| Formula | Space group | Case | Theory | Remark | Result |
|---|---|---|---|---|---|
| gas-phase reaction HN(CH3)2 + SiCl(OSiH3)3 → HCl + Si(OSiH3)3(N(CH3)2) | - | second reactant: a molecular model of a chloride; surface modeled: silica | PW6B95-D3(BJ)//ωB97X-D3(BJ) | not checked against measurements | reaction enthalpy ΔHr (298 K) 27.2 kJ/mol |
| interstitial H atom in the vicinity of the a-HfO2/a-SiO2 interface | - | host a-HfO2, depth from interface 2: 5.5 Å, bonded neighbors: 1 O at q = +2, 3 Hf at q = -1 | HISS | one site in one model; the H stays a proton, with its electrons on the stack's own atoms; the same calculation in HSE06 missed its lab check | effective U for charge state 0 -2.67 eV |
| the gas-phase dissociative electron attachment e⁻ + RuCpEt(CO)2 → RuCp(CO)2⁻ + C2H5 | - | - | PBE0-D3(BJ)//ωB97X-D3(BJ) | not checked against measurements | thermochemical threshold at 0 K 0.35 eV |
| non-crystalline In-Ga oxide of metal composition In:Ga = 1:1 | - | Ga atom (bonded to 4 O; 3.77 Å from the defect) at an O vacancy (charge +2; the missing O was bonded to 3 In; nearest metals In at 1.9 Å, In at 2.3 Å, In at 2.4 Å, In at 3.1 Å and Ga at 3.2 Å) | DFT (r2SCAN) | not checked against measurements; a learned potential made the glass; without the cell's charged background, about 0.2 eV higher per unit of positive charge; with the core hole its sign may differ | initial-state Ga 1s core-level shift (CLS) from the mean Ga binding energy in the defect-free film 0.25 eV; initial-state chemical shift of the Ga 1s XPS binding energy from the same atom's defect-free value 0.28 eV |
| AlCl3 on an AlN(0001) slab with OH on three out of four top Al atoms and H2O on the others | - | coverage 1.00 × 10¹⁴ cm⁻², molecular state | r2SCAN+rVV10 | the slab has an unscreened polarization field; the surface is metastable, as it has a lower form; a bond of the surface opens | minimum Al-O distance between adsorbate Al and surface O 1.95 angstrom; closest H···Cl hydrogen-bonding contact, surface O-H as donor 1.89 angstrom; largest Δd(Al-Cl) on adsorption 0.237 angstrom |
| surface reaction CH3C(C)CHC(CH)CH3_ads → CH3C(C)CHC(C)CH3_ads + H_ads on single-crystal Ru(0001) | - | - | r2SCAN+rVV10//rev-vdW-DF2 | the same calculation in rev-vdW-DF2 missed its lab check | activation energy from the adsorbed reactant 0.16 eV |
| reaction Ga(GeH3)Cl2(g) + e⁻ → Ga(GeH3)Cl⁺(g, rearranged) + Cl⁻(g) + e⁻ | - | - | PBE0-D3(BJ)//ωB97X-D3(BJ) | not checked against measurements | thermochemical threshold at 0 K 7.08 eV |
| non-crystalline In–Ga–Zn oxide with [In]:[Ga]:[Zn] = 1:3:2 | - | Zn atom (neighbours O at 1.97, 1.97 and 2.07 Å; nearest metal Ga at 2.79 Å; 1.37 Å from the defect) at an O vacancy (charge +1; the missing O was bonded to 1 Ga and 3 Zn; nearest metals Zn at 1.4 Å, Ga at 1.6 Å, Ga at 3.2 Å, Zn at 3.2 Å and Ga at 3.6 Å) | HSE06 on r2SCAN geometries | not checked against measurements; a learned potential made the glass; the isotropic part lacks core polarization; this form is never the stable one in HSE06 | isotropic ⁶⁷Zn hyperfine coupling constant 340 MHz; principal ⁶⁷Zn HFCC (smallest in magnitude) 328 MHz; intermediate-magnitude principal value of the ⁶⁷Zn hyperfine tensor 329 MHz; largest-magnitude principal component of the zinc-67 hyperfine interaction 364 MHz |
| CuAu-ordered GaAlAs2 | P-4m2 | Hf on Al's site, an ordered alloy | DFT (r2SCAN) | - | shortest Hf–As bond length, q = 0 2.57 angstrom; off-center distance of the Hf dopant, charge state 0 0.05 angstrom |
| substitutionally doped TiO2 (α-PbO2 prototype, 16 formula units) with Ba occupying 1 of the Ti sites and F occupying 2 of the O sites | - | relaxed to zero stress, lowest-energy configuration sampled, SG P1 | r2SCAN+rVV10 | not checked against measurements; the α-PbO2-type cell is partly reconstructed; the α-PbO2-type cell's phonons weren't tested | shortest cell length 4.735 angstrom; intermediate unit-cell length 5.112 angstrom; longest unit-cell edge 5.439 angstrom; formula unit volume Vfu 32.83 Å3; Δr_max from ideal atomic positions 1.23 angstrom |
| [La(HO2)2(H2O)5]+ (solvent: water) | - | distorted tricapped trigonal prismatic, singlet, ligand bound by 2 O and 2 OH, protonated at coordinated O ×2; ligand, in any protonation state: peroxide | ωB97M-V/SMD//B3LYP-D4 with no outer waters | - | IAO net charge q(La) 1.67 e; average charge of one HO2 ligand from intrinsic atomic orbital analysis -0.63 e; IAO charge per coordinated H2O (avg.) 0.12 e; partial charge on the most positive H atom from intrinsic atomic orbital analysis 0.426 e |
| wurtzite-type ZnO with magnesium substituted on 66.7% of the cation sites | - | biaxially strained (-3%) (0001) film, single Mg32Zn16O48 SQS, coherent polarization reversal through the layered hexagonal phase | r2SCAN+rVV10 | not checked against measurements | polarization switching barrier 220.2 meV per formula unit; total energy change on polarization reversal with the dopant configuration frozen -0.2 meV per formula unit |
| first intermediate in the aqueous cleavage of the Si-O bond of SiF3-OAs(OH)2 (a cluster model of arsenic-doped oxide) by water | - | 3 further explicit waters, in pure water, associative path; at this point: adduct | ωB97M-V/SMD//B3LYP-D4 | - | Wiberg bond index of the Si–O bond to the leaving group 0.73; IAO partial charge of the central Si 2.02 e; IAO atomic charge on the departing O atom -0.97 e |
| (Ga, Nb) co-doped SrTiO3 perovskite (1 Ga and 1 Nb on Ti sites per 8 f.u.) | - | lowest-energy configuration found, zero stress, space group P1, pseudocubic axes a ≤ b ≤ c, single-domain response at 0 K and constant strain | r2SCAN+rVV10 with PBEsol's Born charges and ε∞ | this method missed its lab check; a very soft mode makes the permittivity uncertain along one axis; functionals disagree over twofold along one direction; the cell is polar, so this may be a frozen ferroelectric's response; omits the quantum motion that keeps real SrTiO3 non-polar | orientationally averaged static dielectric constant 421; static dielectric constant ε0 in the a direction 118; static dielectric constant along b 120; static relative permittivity along the c axis 1020 |
| non-crystalline In–Ga–Zn oxide with [In]:[Ga]:[Zn] = 5:1:6 | - | O atom (bonded to 2 In and 3 Zn; to 2 In and 2 Zn without the defect; 3.98 Å from the defect) at an O vacancy holding two H (charge +2; as one H on metal and a hydroxyl; the missing O was bonded to 1 In and 3 Zn; nearest metals Zn at 1.8 Å, In at 2.0 Å, Zn at 2.4 Å, Zn at 2.4 Å and In at 3.6 Å) | DFT (r2SCAN) | not checked against measurements; a learned potential made the glass; includes a lasting rearrangement of the glass; without the cell's charged background, about 0.2 eV higher per unit of positive charge; with the core hole its sign may differ | initial-state O 1s core-level shift (CLS) from the mean O binding energy in the defect-free film -0.13 eV; initial-state chemical shift of the O 1s XPS binding energy from the same atom's defect-free value 0.15 eV |
| rutile titanium dioxide | P4_2/mnm, No. 136 | copper incorporated on the titanium sublattice (CuTi), charge 0, spin 3/2, about C1 symmetry, nucleus: Cu with 6 O at 1.96 to 1.99 Å, part of the defect and with the most spin | r2SCAN on HSE06 geometries | a lower, rearranged state exists | atomic spin population (Voronoi partitioning) 1.019 electrons |